β-Si$_3$N$_4$(0001) surface bearing 6.0 NH$_2$ and 6.0 NH per nm², with adsorbed PH$_3$, intact molecule, surface coverage 0.67 nm^-2 by HSE06-D3//r²SCAN+rVV10 (remark: not checked against measurements) -> E$_{slab}$+ads − E$_{slab}$ − E$_{ads}$,free -0.30 eV